Calculated properties

Ru(EtCp)2 adsorbed on bare cubic TaN(100), distorted, adsorbed without dissociation, 0.65/nm²; vdW-DF2 (remark: the same calculation in r2SCAN+rVV10 missed its lab check; partly dissociated, with a bond stretched by over 18%; the thin slab distorts; the surface is metastable, as it has a lower form; a bond of the surface opens); adsorption energy (negative if bound): -1.09 eV
rhombohedral YOF [R-3m], Nb on Y's site, in the growth that favours it most, with chemical potentials relative to the elements of 0 eV for Nb and -3.25 eV for Y; r2SCAN with HSE06 band edges (remark: not checked against measurements); formation energy with Fermi level in mid gap: 0.36 eV
tetragonal Al3Ru2 [#139], vacancy-mediated migration of Mo, substituting for Al, as a complex with a vacant Al site; optB86b-vdW on r2SCAN geometries (remark: the same calculation in r2SCAN missed its lab check); activation energy of diffusion at a fixed vacancy concentration: 0.78 eV
α-cristobalite SiO2(101) with 4.9 single silanols per nm², band of the O-H stretch of weakly hydrogen-bonded OH bonded to Si and Y (one mode per cell) at the reacting site after the step Y-O-H* + HfCl4 → Y-O-HfCl3* + HCl (earlier: YCp3 binds at O-H and loses Cp as CpH, then H2O replaces the grafted group's Cp with OH, releasing CpH (twice)), 1.6 nm² cell; r2SCAN+rVV10 (remark: such values missed their lab check in r2SCAN+rVV10; one OH had gained or lost an atom beforehand, which the equation doesn't show; the product may have lower forms); harmonic wavenumber: 3631 cm-1; harmonic wavenumber with D in place of H: 2646 cm-1
hexagonal lanthana [#164], Si_La–Sr_La complex, charge 0, atom: Si with 4 O at 1.65 to 1.67 Å, part of the defect; r2SCAN ΔSCF (remark: such values missed their lab check; the frozen core may make Si's shifts 10 to 20% too large); core-level Si 2p binding-energy shift (relative to Si on La's site at charge +1): -0.15 eV; initial-state part of the Si 2p shift (relative to Si on La's site at charge +1): -0.15 eV; final-state (screening) part of the Si 2p shift (relative to Si on La's site at charge +1): 0.00 eV
zinc-blende GaSb [F-43m], K on Ga's site; r2SCAN+rVV10; unpaired electrons (charge 0): 0.0; unpaired electrons (charge -1): 1; unpaired electrons (charge -2): 0.0; local moment on the K atom (charge -1, in its PAW sphere): 0.02 μB
zinc-blende indium phosphide, Cd_In–H_i complex, lowest formation energy configuration for each q; r²SCAN; lowest principal value of the elastic dipole (positive if it expands the crystal) (charge 0): 4.3 eV; middle principal value of the elastic dipole (positive if it expands the crystal) (charge 0): 4.3 eV; highest principal value of the elastic dipole (positive if it expands the crystal) (charge 0): 5.2 eV
H at an interstitial site in amorphous In-Ga-Zn oxide (In:Ga:Zn = 3:1:2 at. ratio), 168-atom model no. 2, EF = E_CBM, chemical potential from ½H2; HSE06 (relaxed in HSE06) (remark: a learned potential made the glass; the activation energy is too high, to judge by measurements); lowest formation energy plus long-range migration barrier (charge +1): 0.10 eV
Pb2ZrTiO6 [R3m], interstitial Fe; r²SCAN (remark: this charge state isn't settled); Bader charge of the Fe atom (defect charge +2): 1.17 e; Bader charge of the Fe atom (defect charge +1): 1.01 e
hydroxylated HfO2(-111) of the monoclinic phase, with 2.3 terminal and 2.3 bridging OH groups per nm², reaction O-H* + BH3 → O-BH2* + H2 (first ligand exchange), lateral cell size 1.31 nm²; rev-vdW-DF2//r2SCAN+rVV10 (remark: r2SCAN+rVV10 missed its lab check on barriers; other bonds change too); activation barrier (from the adsorbed state): 0.70 eV; transition-state energy (relative to the separated reactants): -1.18 eV; reverse barrier (from the adsorbed products): 1.16 eV
the gas-phase dissociative ionization e⁻ + NbPhCl4 → NbPhCl3 + Cl⁺ + 2 e⁻; PBE0-D3(BJ)//ωB97X-D3(BJ) (remark: not checked against measurements); thermochemical threshold energy at 0 K: 16.09 eV
fcc Al Σ3(111)[1-10] symmetric tilt GB (coherent twin) with F solute, occupying Al lattice sites, 7.24 solutes per nm²; r²SCAN (remark: the solute's site lies off the boundary plane; the solute changed the boundary's structure); shortest F-Al distance: 1.84 Å; expansion normal to the boundary, relative to the clean one: 0.16 Å
bare Ni(111), ordered monolayer of the alkyne C14H26 (R-C≡CH → RCC* + ½ H2, R = dodecyl), 5.5 molecules per nm², 2 per cell; rev-vdW-DF2 (remark: this kind of calculation missed its lab check); monolayer thickness (from the uncoated surface's top atom to the molecules', not counting H): 16.1 Å
Ge–Ge bond scission in Ge(GeH3)2(OH)-GeH3 (Ge cluster model) by aqueous HF2⁻ in the presence of NH4⁺, 3 more waters included explicitly, 1 mol dm⁻³ etchant with its components already associated, proceeds directly with no adduct; ωB97M-V/C-PCM//B3LYP-D4 (remark: this method missed its lab check; the change with temperature is unreliable; ωB97M-V's barriers for Ge and SiGe are far above those from measured etch rates); log10 of the Eyring rate per bond in s⁻¹ (80 °C, 1 mol/L of preassociated etchant): -9.5
[Sn(CH2N5)(OH)(H2O)2](aq), seesaw, singlet, ligand bound by 1 ring N; ligand, in any protonation state: 5-aminotetrazolate; B3LYP-D4/C-PCM with 12 explicit outer waters; mean bond length from Sn to the ligand's ring N: 2.305 Å; mean bond length from Sn to hydroxide: 2.111 Å; mean bond length from Sn to water: 2.529 Å; number of hydrogen bonds donated to the outer waters: 5; number of hydrogen bonds accepted from the outer waters: 4
the reaction Rh(acac)(cod)* → Rh(cod)* + acac* on Rh(111) precovered with 2.5 CH3 per nm², 1.57 nm² cell, acac: acetylacetonate, cod: 1,5-cyclooctadiene; RPBE//rev-vdW-DF2 (remark: the layer rearranges into a higher form than its reference, and a lower one may exist; the search may have missed a lower arrangement of the layer; DFT didn't follow the whole path; the clean surface's value is doubtful); energy of the transition state less that on the clean surface, both relative to the gas: 0.17 eV
excess sulfur atom in a-Ti42Si8N50, no ZPVE, mean of per-cell values; PBEsol on rescaled r2SCAN geometries (remark: not checked against measurements; the glass itself settled at a site, which makes this unsure; a most stable site has a host atom moved to another place, and a lower one may have been missed; a cell of the glass isn't fully settled; a site's energy may be too low, if the glass itself settled; a learned potential made the glass); solution energy at the most stable site (per atom, from triplet S2 gas): -3.04 eV
Sb2Te3, recoiling Sb atom, tetradymite structure, bonded to 6 Te, 140-atom cell at 0 K, at r2SCAN+rVV10's lattice, kicked about 3° off [11-20], 43° from pointing at a bonded neighbour, on a line that passes 0.2 Å from the Sb atom 4.3 Å ahead, one trajectory after a recoil of 7.57 eV; r2SCAN molecular dynamics; kinetic energy of the struck atom (at 865.28 fs): 0.05 eV
amorphous gallium zinc oxide with an atomic Ga:Zn ratio of 1:5, Zn atom (bonded to 4 O; 2.62 Å from the defect) at interstitial H (charge +1; as a hydroxyl; nearest metals Zn at 2.4 Å, Zn at 2.5 Å, Zn at 2.5 Å, Zn at 2.6 Å and Zn at 2.6 Å); r²SCAN (remark: such values missed their lab check; a learned potential made the glass); quadrupole coupling C_Q of ⁶⁷Zn: -19.0 MHz; field-gradient asymmetry η: 0.29
aqueous-phase Si–N bond cleavage by H2O in the silicon nitride model cluster Si(NH2)2(OH)-NHSiH3, no extra explicit H2O, [etchant] = 1 M, associative mechanism; ωB97M-V/SMD//B3LYP-D4 (remark: this method missed its lab check); Gibbs energy of the reactant complex relative to the separated reactants (25 °C): 7.5 kJ/mol; Gibbs energy of the first transition state relative to the separated reactants (Si-O forms and H transfer, 25 °C): 95.1 kJ/mol; Gibbs energy of the intermediate relative to the separated reactants (adduct, 25 °C): -9.1 kJ/mol; Gibbs energy of the second transition state relative to the separated reactants (Si-N breaks and H transfer, 25 °C): 91.8 kJ/mol; Gibbs energy of the product complex relative to the separated reactants (25 °C): -20.3 kJ/mol
amorphous multicomponent oxide with In, Ga and Zn cations in a mole ratio of 1:4:1, O atom (neighbours Ga at 1.85 Å (which has 4 O), Ga at 1.88 Å (4 O), Ga at 1.89 Å (5 O); 3.83 Å from the defect) at an O vacancy (charge +2; the missing O was bonded to 1 In and 2 Ga; nearest metals Ga at 2.1 Å, In at 2.1 Å, Ga at 2.6 Å, Ga at 3.0 Å and In at 3.5 Å); r²SCAN (remark: such values missed their lab check; a learned potential made the glass); quadrupole coupling C_Q of ¹⁷O: 6.20 MHz; field-gradient asymmetry η: 0.08
reaction Ni(CH3N(CH3)CH2C(CH3)O)(dmap)* → Ni(dmap)* + CH3N(CH3)CH2C(CH3)O* on Ni/Si-terminated NiSi(010) (axes b < a < c), dmap: 1-dimethylamino-2-propoxide; rev-vdW-DF2 (remark: this method missed its lab check; the saddle has no imaginary mode on a rigid slab; the surface itself rearranges; an earlier saddle may be higher); activation barrier from the adsorbed reactant: 0.38 eV
short-circuited W(110)/Pca2_1-ZrO2(001)/W(110) heterostructure, 8 cation planes thick, bcc W strained to fit the film, abrupt single-domain model, polarization counted from cubic fluorite, with 1 O added for each outermost cation at its top interface, polarized toward the top interface, at the interface that the polarization points toward; r2SCAN+rVV10 (remark: not checked against measurements); distance from the film's outermost cations to the electrode's first plane: 2.74 Å; buckling of the electrode's first plane: 0.50 Å; Bader charge of the nearer half of the electrode: 7.31 e/nm²; mean Bader charge of the film's outermost O: -1.25 e; greatest height of the film's O beyond its outermost cations: 1.37 Å
clean Mo(110) surface, Cl atom (in Cl2W; bonded to W, and to 3 Mo of the surface) of reacted WCl6 (split into Cl2W (on Mo) and 4 × Cl (on Mo)), areal coverage of 0.89 per square nanometer; r2SCAN+rVV10 (remark: other products may be lower); bond length Cl-W: 2.52 Å; shortest bond length Cl-Mo (to the surface): 2.61 Å; longest bond length Cl-Mo (to the surface): 2.68 Å; height above the adsorbate-free surface's top heavy atom: 2.1 Å
4H-silicon carbide [#186], Ga_Si–Si_C complex, 4H polytype, charge 0, spin 1/2, on the hexagonal site of Si and the quasi-cubic site of C, about Cs symmetry, nucleus: C with 4 Si at 1.86 to 1.89 Å, 6.19 Å from the atom with the most spin, mean of 2 alike; r2SCAN on HSE06 geometries (remark: in a test radical the isotropic part was over 25% off the all-electron value); isotropic ¹³C hyperfine coupling a: 9.19 MHz; axial ¹³C hyperfine coupling b (A∥ = a + 2b): 3.49 MHz
Ti(cyclo[CCHCHCHCH])(CH3)2Cp adsorbed on Si/Ti-terminated Ti5Si3(0001); r2SCAN+rVV10//rev-vdW-DF2 (remark: the same calculation in rev-vdW-DF2 missed its lab check; run without spin, with rev-vdW-DF2's change with spin added; the program warned about an electronic state; an adsorbate's ring lies on the surface, and has nearly left its metal); formation energy (against Ti(s), CH4(g) and H2(g)): 10.72 eV
diamond-cubic germanium, W_Ge center, at the measured lattice, charge -1, spin 1/2, about D2d symmetry, nucleus: Ge with 4 Ge at 2.45 Å, 8.01 Å from the atom with the most spin, mean of 4 alike; r2SCAN on HSE06 geometries (remark: the isotropic part lacks core polarization); isotropic ⁷³Ge hyperfine coupling a: -1.10 MHz; axial ⁷³Ge hyperfine coupling b (A∥ = a + 2b): -0.11 MHz
sapphire (aluminum oxide), Re_Al center, M_tot = 2 μ_B at q = +2, M_tot = 3 μ_B at q = +1; r²SCAN (remark: such values missed their lab check); relaxation energy (charge +2, from the geometry of charge +1): 1.02 eV; Huang Rhys factor (charge +2, from the geometry of charge +1): 12; effective phonon energy (charge +2, along the +2/+1 configuration coordinate): 75 meV; relaxation energy (charge +1, from the geometry of charge +2): 1.07 eV; Huang Rhys factor (charge +1, from the geometry of charge +2): 12; effective phonon energy (charge +1, along the +2/+1 configuration coordinate): 76 meV
amorphous indium zinc oxide with an atomic In:Zn ratio of 1:2, O atom (bonded to 1 In and 3 Zn; 3.73 Å from the defect) at an O vacancy (charge 0; the missing O was bonded to 2 In and 1 Zn; nearest metals In at 1.6 Å, Zn at 1.6 Å, In at 2.1 Å, Zn at 2.9 Å and Zn at 3.2 Å); r²SCAN (remark: such values missed their lab check; a learned potential made the glass); quadrupole coupling C_Q of ¹⁷O: 2.78 MHz; field-gradient asymmetry η: 0.83
the reaction AlCpI2* → AlCpI* + I* on Al/Co-terminated CoAl(110); r2SCAN+rVV10//rev-vdW-DF2 (remark: the same calculation in rev-vdW-DF2 missed its lab check; close to its periodic image, so may depend on the cell's size; the slab's lower magnetic state isn't used); energy of the transition state relative to the gas-phase reactant: -4.15 eV
MoBr4* + H* → MoBr3* + HBr* on the Mo/N-terminated β-Mo2N(001) surface; harmonic transition-state theory on rev-vdW-DF2 (remark: this method missed its lab check on barriers; the program warned about an electronic state; close to its periodic image, so may depend on the cell's size; a much lower path may exist; the path's real top is probably higher; probably too high; only an estimate, as no saddle converged; a reactant or product has no intact minimum); log10 of the forward rate constant in s⁻¹ (200 °C, per site at unit coverages): -15.1; log10 of the forward rate constant in s⁻¹ (300 °C, per site at unit coverages): -9.8; log10 of the forward rate constant in s⁻¹ (400 °C, per site at unit coverages): -6.1
zinc-blende ZnSe, H_Se center, q = +1, H relaxed off-site, no electron–phonon scattering, defect density 1e20 cm⁻³, T = 300 K, relaxation time approximation; PBEsol (partly with r2SCAN force constants) + T-matrix and Boltzmann transport (remark: the same calculation in r2SCAN missed its lab check on dopants that give free carriers; the defect's scattering is probably a little low); phonon frequency (below which 50% of the heat is carried): 0.97 THz; phonon mean free path (below which 50% of the heat is carried): 130 nm